DFT results

- Mg2As2O7·2H2O (space group P21/c), interstitial S: r²SCAN (remark: with the framework broken) binding energy of an extra sulfur atom to the host lattice -2.29 eV
- thortveitite-type scandium pyrogermanate, S at an interstitial site: r²SCAN (remark: with the framework broken) binding energy of an extra sulfur atom to the host lattice -2.98 eV
- barium niobium oxide BaNb7O9 (space group P4/mmm), S at an interstitial site: r²SCAN binding energy of an extra sulfur atom to the host lattice -1.74 eV, relaxation volume of one S interstitial 18.4 Å^3, change in total magnetization of the cell upon insertion of one S atom 0.36 μB
- yttrium zirconium nitride Y5Zr3N8 (space group R-3m), S at an interstitial site: r²SCAN (remark: with one N atom pushed out of its site, with the framework broken) binding energy of an extra sulfur atom to the host lattice -3.16 eV
- Ni5Si2 (space group Cccm), interstitial S: r²SCAN binding energy of an extra sulfur atom to the host lattice -1.20 eV, relaxation volume of one S interstitial 15.3 Å^3, change in total magnetization of the cell upon insertion of one S atom 0.00 μB
- calcium gadolinium oxide CaGdO2 (space group R-3m), S at an interstitial site: r²SCAN (remark: with one O atom pushed out of its site, with the framework broken) binding energy of an extra sulfur atom to the host lattice 0.73 eV
- yttrium tantalum nitride YTa2N4 (space group Cmcm), S at an interstitial site: r²SCAN (remark: with one N atom pushed out of its site) binding energy of an extra sulfur atom to the host lattice -5.13 eV, relaxation volume of one S interstitial 19.2 Å^3
- Hf3Ir intermetallic (space group I-42m), S at an interstitial site: r²SCAN binding energy of an extra sulfur atom to the host lattice 1.75 eV, relaxation volume of one S interstitial 15.0 Å^3, change in total magnetization of the cell upon insertion of one S atom -3.43 μB
- MAX-phase Zr2InN, S at an interstitial site: r²SCAN binding energy of an extra sulfur atom to the host lattice -1.46 eV, relaxation volume of one S interstitial 18.2 Å^3, change in total magnetization of the cell upon insertion of one S atom 0.00 μB
- titanium vanadium carbide Ti5VC5 (space group C2/m), S at an interstitial site: r²SCAN binding energy of an extra sulfur atom to the host lattice 1.58 eV, relaxation volume of one S interstitial 10.0 Å^3, change in total magnetization of the cell upon insertion of one S atom 0.00 μB
- LaMgGeSi (space group I4_1/amd), S at an interstitial site: r²SCAN binding energy of an extra sulfur atom to the host lattice 2.19 eV, relaxation volume of one S interstitial 17.8 Å^3, change in total magnetization of the cell upon insertion of one S atom 0.00 μB
- niobium nitride Nb4N5 (space group I4/m), S at an interstitial site: r²SCAN binding energy of an extra sulfur atom to the host lattice -3.99 eV, relaxation volume of one S interstitial 9.7 Å^3, change in total magnetization of the cell upon insertion of one S atom 0.00 μB
- strontium rhodium boride SrRh2B2 (space group Fddd), S at an interstitial site: r²SCAN binding energy of an extra sulfur atom to the host lattice -1.27 eV, relaxation volume of one S interstitial 14.2 Å^3, change in total magnetization of the cell upon insertion of one S atom 0.00 μB
- CrB-type scandium monosilicide, S at an interstitial site: r²SCAN binding energy of an extra sulfur atom to the host lattice -0.35 eV, relaxation volume of one S interstitial 18.6 Å^3, change in total magnetization of the cell upon insertion of one S atom 0.00 μB
- Ti2V2C3 (space group C2/m), interstitial S: r²SCAN binding energy of an extra sulfur atom to the host lattice 0.03 eV, relaxation volume of one S interstitial 11.7 Å^3, change in total magnetization of the cell upon insertion of one S atom 0.00 μB
- Ba5Co4MnO14 (space group P21), interstitial S: r²SCAN+U (remark: with a doubt in its output) binding energy of an extra sulfur atom to the host lattice 0.93 eV
- ScHf5 intermetallic (space group P-62m), S at an interstitial site: r²SCAN binding energy of an extra sulfur atom to the host lattice 2.69 eV, relaxation volume of one S interstitial 19.9 Å^3, change in total magnetization of the cell upon insertion of one S atom 0.00 μB
- gallium titanium nitride GaTi8N4 (space group I4/m), S at an interstitial site: LDA binding energy of an extra sulfur atom to the host lattice 0.48 eV, relaxation volume of one S interstitial 15.7 Å^3, change in total magnetization of the cell upon insertion of one S atom 0.00 μB
- scandium zirconium nitride Sc2Zr3N4 (space group P-3m1), S at an interstitial site: r²SCAN (remark: with one N atom pushed out of its site, with the framework broken) binding energy of an extra sulfur atom to the host lattice 2.77 eV
- Pd5Cd2Tl intermetallic (space group I4/mmm), S at an interstitial site: r²SCAN binding energy of an extra sulfur atom to the host lattice -1.34 eV, relaxation volume of one S interstitial 25.5 Å^3, change in total magnetization of the cell upon insertion of one S atom 0.00 μB